Calculations on Ba₆Al₃InO₁₂ [Amm2, orthorhombic] with LDA (remark: doubtful: it includes the strain energy of another functional's geometry) yield a Ba₃In₂O₆–Ba₃Al₂O₆ mixing energy (I4/mmm endmembers as reference) of 3.910 meV atom⁻¹.

Calculations on Ba₃AlInO₆ [Cmcm, orthorhombic] with LDA (remark: doubtful: it includes the strain energy of another functional's geometry) yield a Ba₃In₂O₆–Ba₃Al₂O₆ mixing energy (I4/mmm endmembers as reference) of -14.52 meV atom⁻¹.

Calculations on Ba₆AlIn₃O₁₂ [Amm2, orthorhombic] with GGA-PBEsol (remark: doubtful: the cell and its end members may not have kept one structure) yield a Ba₃In₂O₆–Ba₃Al₂O₆ mixing energy (I4/mmm endmembers as reference) of 4.712 meV atom⁻¹.